First-principles data

crystal, space group, system, method, remark, result
amorphous In-Zn oxide (In:Zn = 1:3), -, "O atom (bonded to 4 Zn at 1.94 to 2.07 Å), defect-free, quenched sample 2", LAK on r2SCAN geometries, such values missed their lab check; a learned potential made the glass, ¹⁷O quadrupolar coupling constant C_Q -3.46 MHz
16-formula-unit anatase TiO2 cell containing 1 substitutional Sr_Ti and 2 interstitial H_i, -, "relaxed to zero stress, lowest-energy configuration sampled, SG C2, axes as in ideal anatase, a ≤ b", PBEsol on r2SCAN+rVV10 geometries, not checked against measurements, "average Born effective charge of Ti along the a axis 6.23 e; average Z*_bb(Ti) 6.23 e; avg. Ti Born effective charge (BEC, cc component) 5.52 e; average Born effective charge of Sr along the a axis 2.57 e; average Z*_bb(Sr) 2.57 e; avg. Sr Born effective charge (BEC, cc component) 2.77 e"
W2NiP3, "C2/m, monoclinic", "crystal structure from r²SCAN, cell edges b, c, a in order of increasing length", r2SCAN + Boltzmann transport with a constant mean free path, not checked against measurements, "transverse ordinary magnetoresistance Δρ/ρ_0 (three-axis mean, B × mean free path = 100 T·nm) 2.3 %; transverse ordinary magnetoresistance Δρ/ρ_0 (three-axis mean, B × mean free path = 1000 T·nm) 67 %; orbital Δρ_∥/ρ_0 averaged over three axes at Bℓ = 100 T·nm 1.5 %; orbital Δρ_∥/ρ_0 averaged over three axes at Bℓ = 1000 T·nm 33 %"
clean Si(001)-2×1, -, "band of the twist of SiH2 bonded to two Ge (one mode per cell) at the reacting site after the step SiH2(g) → SiH2* (at the two atoms of one dimer (bare Ge and bare Ge)), 2.4 nm² cell", PBEsol, not checked against measurements; the product may have lower forms, "integrated IR absorption intensity per cell, polarised along the surface normal 0.0 km/mol"
"thermal ALD of Ru on Ru(0001) from Ru(EtCp)2, then N2H4", -, "doses: 10 Pa for 2 s then 100 Pa for 10 s, with 5 s purges", a mean-field microkinetic model on optB88-vdW//rev-vdW-DF2 (worse than guessing on published processes), "this model missed its lab check; the model has no sink for the precursor's carbon, so any that stays limits growth; self-limited growth", net growth per cycle of ruthenium at a deposition temperature of 400 °C 1.1 atoms/nm²
gas-phase reaction [Y(vinyl)3]2 → 2 Y(vinyl)3, -, -, a collision-limit estimate on CCSD(T)//PBE0-D3(BJ), not checked against measurements, log10 of the upper limit to the high-pressure-limit rate constant (s⁻¹) at 200 °C -3.5; log10 of the upper limit to the high-pressure-limit rate constant (s⁻¹) at 300 °C 0.6; log10 of the upper limit to the high-pressure-limit rate constant (s⁻¹) at 400 °C 3.4
amorphous SiO2 with 4.1 OH/nm², -, "tricarbonyl(trimethylenemethane)ruthenium adsorbed, supercell area of 1.45 nm²", transition-state theory on rev-vdW-DF2//r2SCAN+rVV10, not checked against measurements; one patch of a glass that a learned potential made; the reference surface relaxed to a lower form; the slab has a lower form, "Arrhenius activation energy E_a,des for desorption of the intact molecule, T = 250 °C 0.61 eV; log10(k_des/s⁻¹) for molecular desorption at 150 °C 10.3; log10(k_des/s⁻¹) for molecular desorption at 250 °C 11.7; log10(k_des/s⁻¹) for molecular desorption at 350 °C 12.7"
B2 MgAg, Pm-3m, r2SCAN structure, PBEsol, -, "ρ₀ × λ, isotropic constant electron mean free path 9.17 ×10⁻¹⁶ Ω m²"
baddeleyite-type HfO2, -, "point defect Ba_Hf, total magnetic moment 1 μB for q = -1 and 0 μB for q = -2", HSE06 + one-dimensional multiphonon theory, "one charge is never the lowest (negative U); the host also self-traps holes; from an extrapolated curve; other routes probably dominate; near or past the s-wave limit, so it only shows fast capture; depends on where the coupling is taken; such values missed their lab check badly, and real capture can be far faster", "direct nonradiative multiphonon hole capture cross section at T = 300 K, initial charge state -2 6.8e-15 cm²; direct nonradiative multiphonon hole capture cross section at T = 150 K, initial charge state -2 1e-14 cm²; direct nonradiative multiphonon hole capture cross section at T = 450 K, initial charge state -2 5.5e-15 cm²; direct multiphonon rate coefficient for hole capture at T = 300 K into the defect with initial charge q = -2 4.5e-08 cm³/s; thermal activation energy of σ_p near 300 K, hole capture by the defect in charge state -2 -0.01 eV"
sinoite (Si2N2O), -, "point defect V_N, total magnetic moment 0 μB for q = +1 and 1 μB for q = 0", HISS, the same atoms are lower as another defect; such values missed their lab check, "classical (Franck-Condon) emission energy for radiative electron capture at charge +1 2.37 eV; vertical defect-to-conduction-band transition energy, initial charge 0 5.33 eV; photon energy of vertical emission on hole capture at charge 0, if radiative 2.10 eV; vertical optical transition energy for hole ionization at q = +1 5.06 eV"
sulfur at the coincidence-lattice interface of ruthenium (0001) with the titanium-terminated (111) face of TiN, -, "substituting for Ru 0.7 Å from the interface plane, one solute atom per 1.01 nm², matched at 16:13 surface cells, rotated by 13.9°, TiN strained by 0.3% and 0.3%", r²SCAN, "not checked against measurements; an idealized interface, with no sites tried inside the TiN", segregation energy from substitutional solution in bulk ruthenium (negative when the solute is bound) -1.36 eV
diffusion of the Al self-interstitial along the coincidence interface of IrAl(110) with Ta-terminated WC-type TaN(0001), -, "9:16 coincidence cell, rotation angle 5.9°, TaN strained by -0.4% and -4.2%", PBEsol, the same calculation in r2SCAN missed its lab check; an idealized interface, defect segregation energy with respect to bulk IrAl (negative = bound) -3.99 eV
the gas-phase dissociative electron attachment e⁻ + SnH3(SiMe3) → SnH2(SiMe3)⁻ + H, -, -, ωB97M-V//ωB97X-D3(BJ), not checked against measurements, reaction threshold energy from thermochemistry at 0 K 1.27 eV
clean NiSi(010) surface (indexed in Pnma with b as the shortest axis), -, "surface Ni atom (bonded to H and 4 Si, and to Si of the adsorbate; 0.1 Å above the adsorbate-free surface's top heavy atom) beside reacted SiH4 (split into SiH3 (on Ni and Si) and H (on Si)), adsorption density 0.89 nm⁻²", r2SCAN+rVV10, "the thin slab distorts; the surface is metastable, as it has a lower form; other products may be lower", length of the Ni–H bond 1.66 Å; minimum Ni–Si bond length 2.25 Å; d_max(Ni–Si) 2.42 Å; length of the Ni-Si bond to the adsorbed species 2.50 Å
beta-Si3N4, "P6_3/m, hexagonal", "point defect S_N, charge -2, spin 1/2, on the N site with 3 Si at a mean 1.74 Å, about C1 symmetry, nucleus: Si with 3 N at 1.80 to 1.87 Å, 1 S at 2.22 Å and 1 Si at 2.44 Å, 2.87 Å from the atom with the most spin", HSE06, this charge is never the stable one, local spin population from Voronoi analysis 0.122 electrons; atomic s spin population ρ_s (PAW sphere) 0.008 electrons; local p-channel spin population (PAW-sphere projection) 0.024 electrons; d-orbital spin population in the atom's PAW sphere 0.017 electrons
WN, Pm-3m, interstitial Li, RPBE on r2SCAN geometries, not checked against measurements, "dissolution energy of Li, referenced to bulk Li -1.55 eV"
otherwise clean Ge(111)-2×2 with adatoms, -, "reaction Cl* + H* → HCl(g) (recombinative desorption) at an adatom and the nearest rest atom (Ge-Cl and Ge-H), 1.66 nm² cell", RPBE//r2SCAN+rVV10, not checked against measurements, "ΔE to the non-interacting products (reaction energy) 0.98 eV; reaction energy to the adsorbed products, before desorption 0.94 eV; desorption energy of the gaseous product 0.04 eV"
an adatom of Fe on free-standing monolayer 2H-WS2, -, -, rev-vdW-DF2, not checked against measurements, binding energy of the free neutral atom to the sheet (positive if bound) 1.96 eV
the reaction SiCl3F* → SiCl2F* + Cl* on Si-terminated NbSi2(10-12), -, -, rev-vdW-DF2, not checked against measurements, "reaction energy E_rxn, non-interacting separate adsorbates -1.10 eV"
Lu4Rh7Ge6, "Im-3m, cubic", crystal structure from r2SCAN, LAK + Boltzmann transport with a constant mean free path, not checked against measurements, "transverse ordinary magnetoresistance Δρ/ρ_0 (three-axis mean, B × mean free path = 100 T·nm) 2.6 %; transverse ordinary magnetoresistance Δρ/ρ_0 (three-axis mean, B × mean free path = 1000 T·nm) 60 %; orbital Δρ_∥/ρ_0 averaged over three axes at Bℓ = 100 T·nm 1.3 %; orbital Δρ_∥/ρ_0 averaged over three axes at Bℓ = 1000 T·nm 19 %"
zincblende CdS, -, point defect Si_Cd, r²SCAN, -, Bader charge of the Si atom in charge state +2 2.64 e
amorphous Al2O3 with 7.2 OH groups/nm², -, "C atom (in a molecule with no bond to the surface; bonded to H, N and C; one of 2 alike) of intact adsorbed pyrrole, adsorption density 0.90 nm⁻²", r2SCAN on r2SCAN+rVV10 geometries, "one small patch, and a learned potential made the glass; the surface is metastable, as it has a lower form; a bond of the surface opens", "Bader atomic charge q(C) in the electronic ground state 0.35 e; net Bader charge of the core-ionized carbon atom, core-hole charge included -0.77 e; adsorbate Bader electron gain in the core-hole state (overstates charge transfer) 0.09; spread of initial-state C 1s binding-energy shifts over like sites (maximum minus minimum) 0.15 eV"
amorphous In2O3, -, "O atom (bonded to 4 In at 2.08 to 2.54 Å), quenched sample no. 1, free of defects", HSE06 on r2SCAN geometries, such values missed their lab check; a learned potential made the glass, ¹⁷O quadrupolar coupling constant C_Q -2.93 MHz
Zn(C2H5)F* → Zn(C2H5)* + F* on Mo(110), -, -, optB88-vdW//rev-vdW-DF2, "the same calculation in rev-vdW-DF2 missed its lab check; no saddle, as the path falls straight to the products; the top lies below the separated reactants or products", "barrier along the proposed path, relative to the adsorbed reactant -0.13 eV; energy of the highest point on the proposed path relative to the gas-phase reactant -1.97 eV"